DFT results

## C1 Ga1 Lu1 [#63]
DFT (r2SCAN) results
computed VBM–CBM gap: 0.00 eV

## O4 Pb1 Si1 [#141]
r2SCAN, averaged at 300 K results
average hole effective mass: 3.23 m₀

## barium indium niobate [#225]
derived from a calculation of effective masses (r2SCAN on HSE06's structure, without spin-orbit coupling) results
⟨m*⟩(heavier carrier)/⟨m*⟩(lighter carrier) in r2SCAN: 1.14

## Hg1 I5 La1 [#12]
a calculation of effective masses (r2SCAN on HSE06+D3's structure, without spin-orbit coupling) results
hole effective mass in the lightest direction: 0.73 m₀
effective hole mass m_h* along the direction of largest mass: 2.10 m₀
splitting between the top two valence bands at the VBM: 0.31 eV
minimum interband spacing to the next-higher band over near-edge electron states: 0.42 eV
minimum energy spacing between the highest and second-highest valence bands near the band edge: 0.07 eV
energy of the lowest opposite-spin conduction state above the conduction band minimum: 0.00 eV